Ru diffusion along the Σ3 (111)[1-10] symmetric tilt grain boundary in fcc Rh by RPBE (remark: the same calculation in r2SCAN missed its lab check) -> relative energy of substitutional Ru, referenced to the most stable Ru state there 0.00 eV, E(Ru_Rh + V_Rh pair) − E(most stable Ru state there) 1.49 eV
Ru interface diffusion at the Cu(111) ∥ β-Si3N4(0001) CSL interface, 9:1 heterointerface supercell, azimuthal angle 0°, misfit strain of -0.3% and -0.3% accommodated in Si3N4 by DFT (PBEsol) (remark: the same calculation in r2SCAN missed its lab check; an idealized interface) -> relative energy of substitutional Ru, referenced to the most stable Ru state there 0.00 eV, E(Ru_Cu + V_Cu pair) − E(most stable Ru state there) 0.79 eV, energy of interstitial or interstitialcy Ru above the most favourable Ru configuration there 0.45 eV